CaO₆PbTe (space group P312, No. 149) was studied in DFT (r2SCAN), where its Θ_D (elastic) equals 380.9 K.

Be₂CuScTe₄ (space group I4̄2m, No. 121) (using the Be₂CuGaTe₄ cell parameters) was studied in DFT (r2SCAN), where its Θ_D (elastic) equals 195.0 K.